- cubic NbVW₂ in F4̄3m, cubic: r²SCAN free-carrier plasma energy without interband screening 7.45 eV, lowest plasmon frequency 15.40 eV, solar absorptance at zero transmittance 35 %, visible transmittance T_vis at a film thickness of 10 nm 18 %, mean imaginary dielectric constant ε₂ due to interband transitions at wavelengths of 800 to 2500 nm 28
- tetragonal Pt₃Al₂ in I4/mmm, tetragonal: r²SCAN calculated Eg (with SOC) 0.00 eV